crystal  symmetry  case  functional  average nearest-neighbour interatomic distance [Å]  film thickness t from the outermost nuclear positions [Å]  min. internuclear distance [Å]
B2NP(11-20) surface  R3m  4.4 Å thick film  GGA-PBE  1.617  3.624  1.448